DFT results

Compound & Space group & Case & Functional & Work function Φ [eV] \\
\hline
AuSn$_3$Sb (001) surface & No. 14 & film thickness 17.8 Å & PBEsol+D3(BJ) & 4.1 \\
SiS$_2$ & - & substitutional gallium on the silicon site (Ga$_{Si}$) in a sheet, 6.25% Ga-doped & r2SCAN+rVV10 & 6.6 \\
Hf5TaFe4 & P4/mmm & (110) surface, 8.8 Å film & BEEF-vdW & 4.4 \\
Sc5Pd4Al & P4/mmm & (110) surface, 9.3 Å film & PBEsol & 3.7 \\